DFT results

| Crystal | Space group | Functional | Density of states at the Fermi level [per eV per atom] |
|---|---|---|---|
| SrPtN | #123 | r²SCAN | 0.31 |
| Mg4Pd5Bi4 | #160 | r²SCAN | 0.34 |
| PdPt12Cu3 | #123 | r²SCAN | 0.83 |
| Mg14VSn | Amm2 | r²SCAN | 0.36 |
| Cr2MnCo5 | #139 | r²SCAN | 0.85 |
| Hf2RuAu6 | #12 | r²SCAN | 0.36 |
| La2CoIr3P4 | #115 | r²SCAN | 0.43 |
| Al2CrS4 | Imma | r²SCAN | 0.069 |
| MnFeCoGe | #216 | r²SCAN | 0.48 |
| Sr2Ca3Mg4 | #164 | r²SCAN | 0.91 |
| Sc2Mg3Al2 | #65 | r²SCAN | 0.47 |
| Tl2Ra2Ca2Cu3O10 | #44 | r2SCAN+U | 0.033 |
| PdCu14Zn | Amm2 | r²SCAN | 0.26 |
| Ba2In4GaGe3 | P-4m2 | r²SCAN | 0.26 |
| NiPtCu2 | #12 | r²SCAN | 0.46 |
| Pd6SiAs2 | P-62m | r²SCAN | 0.46 |
| Ti2Pt4Zn3 | #12 | r²SCAN | 0.39 |
| TiZnAl6 | #123 | r²SCAN | 0.40 |
| AgPd3S4 | P42/m | r²SCAN | 0.27 |
| Ca3Au3Si | #12 | r²SCAN | 0.44 |
| EuPtIn4 | #63 | r²SCAN | 0.39 |
| Sc3Fe | #71 | r²SCAN | 0.81 |
| Y6MgFe2 | #71 | r²SCAN | 0.98 |
| Hf4ZnIn2 | #65 | r²SCAN | 0.61 |
| Nb4Rh | #69 | r²SCAN | 1.09 |
| V4W2Ga3C3 | #15 | r²SCAN | 0.48 |
| CaCu2Ga5 | #71 | r²SCAN | 0.25 |
| Pd8PtBi2 | #71 | r²SCAN | 0.67 |
| Ir3Zn5 | #65 | r²SCAN | 0.35 |
| La7Ru3 | #62 | r²SCAN | 0.83 |
| Mg7In6 | R-3m | r²SCAN | 0.41 |
| CaLa3S4 | Cmmm | r²SCAN | 0.44 |